{"formula": "4H-silicon carbide", "case": "Fᵢ-Si_{C} associate, on the hexagonal site of C, net spin 1 μB at charge 0 and 0 μB at charge -1", "xc": "r2SCAN + one-dimensional multiphonon theory with HSE06 coupling", "remark": "one charge is never the lowest (negative U); such values missed their lab check badly, and real capture can be far faster", "σn (direct multiphonon, 300 K, q = 0) [cm²]": 2.7e-19}